| formula | symmetry | system | method | remark | result |
|---|---|---|---|---|---|
| Co$_2$CdGe$_2$ | #12 | - | hybrid DFT (HSE06) | - | mean atomic volume 14.5 Å³/atom |
| Ba2Ag2In | Immm | - | r²SCAN+SOC | - | calculated energy gap 0.00 eV |
| Mn$_2$SnS$_4$ | #65 | applied [010]–[100] shear of +1.5% | DFT (LDA) | - | net spin moment 0.00 Bohr magnetons per atom |
| Ru$_4$Al$_3$In$_9$ | #1 | under biaxial strain of +2.4% in the (001) plane | DFT (r2SCAN) | without LO-TO splitting | highest-frequency Γ mode without LO–TO splitting 329 1/cm |
| CuAlSeS | #9 | - | DFT (r2SCAN) | - | formation energy from the elements -0.87 eV atom⁻¹ |
| RuCoNi$_2$Si$_8$ | #123 | - | PET-OMat-S (machine-learned potential) | - | G$_{Hill}$ 48.32 GPa; Young's modulus E in the Hill approximation 131.6 GPa; c$_{11}$ 200.8 GPa; c$_{12}$ 139.5 GPa; c$_{13}$ 135.9 GPa; c$_{33}$ 202.6 GPa |
| Ca$_2$SnGeTe$_4$ | #10 | - | DFT (r2SCAN) | - | formation energy from the elements -0.96 eV atom⁻¹ |
| Sr$_2$TeBr$_2$ | #166 | ε_[0001] = +0.75%, uniaxial | HSE06+D3 | - | lowest Γ-point phonon frequency excluding acoustic modes (imaginary reported as negative) 52.77 1/cm |
| La$_2$PtS | #166 | - | rev-vdW-DF2 | - | DOS within ~0.2 eV of E$_F$ 0.778 states/eV per atom; average Fermi velocity 2.715 10⁵ m/s |
| Mg$_3$ZnO$_4$ | #65 | under biaxial strain of +2% in the (001) plane | evGW@r²SCAN | - | calculated minimum vertical band gap 6.661 eV |
| NiAuPb$_2$ | #164 | - | DFT (PBEsol) | - | calculated energy gap 0.00 eV |
| AlNbO$_4$ | #216 | - | DFT (PBEsol) | - | electron band mass 2.21 m0 |
| Cs$_4$SnPb$_3$Sb$_4$ | #156 | - | DFT (r2SCAN) | - | mean atomic volume 43.0 Å³/atom |
| GeSiC | Imm2 | -1.5% uniaxial strain along [100] | r²SCAN+rVV10 | - | DOS within ~0.2 eV of E$_F$ 0.078 states/eV per atom; strain energy per atom 2.603 meV/atom; longitudinal stress in uniaxial tension (+) or compression (−) -3.773 GPa |
| Hf$_2$Zr$_2$O | #123 | - | DFT (LDA) | doubtful: it includes the strain energy of another functional's geometry | formation energy from the elements -1.24 eV atom⁻¹ |
| Nb$_2$TaMo$_3$ | #35 | - | PET-OMAD-S (machine-learned potential) | - | formation energy from the elements -0.03 eV atom⁻¹ |
| In2Ga3P2As3 | Imm2 | - | MACE-MPA-0 (machine-learned potential) | - | mean atomic volume 24.9 Å³/atom |
| Ba$_3$As$_2$P$_4$N$_8$O$_6$ | #2 | ε_[001] = +2.4%, uniaxial | MACE-MPA-0 (machine-learned potential) | - | mean atomic volume 14.2 Å³/atom |
| In4HgSeTe2 | P2/m | at 4 GPa | DFT (PBEsol) | - | DOS within ~0.2 eV of E$_F$ 0.357 states/eV per atom |
| Ga$_5$AlAs$_2$Sb$_4$ | #156 | - | r²SCANh | - | mean atomic volume 26.7 Å³/atom |
| LaSrMgIn | #216 | - | DFT (PBEsol) | - | lowest Γ-point phonon frequency excluding acoustic modes (imaginary reported as negative) 90.29 1/cm; electron-phonon coupling parameter 0.236; electron mean free path at room temperature 9.026 nm |
| K$_2$BeGeTe$_4$ | #82 | under biaxial strain of +2% in the (001) plane | rSCAN | - | calculated minimum vertical band gap 1.612 eV |
| Mg$_2$CdHgSe$_4$ | #6 | - | DFT (r2SCAN) | - | lowest Γ-point phonon frequency excluding acoustic modes (imaginary reported as negative) 19.61 1/cm |
| LuTaSe4 | P2/c | - | DD-RSH-CAM | - | calculated energy gap 1.12 eV |